DFT results

| crystal | symmetry | case | functional | computed bandgap [eV] |
|---|---|---|---|---|
| V2MoO8 | Cmm2, no. 35 | uniaxial ε_[010] = -2.25%, ε_⊥ = 0 | evGW0@r²SCAN | 2.57 |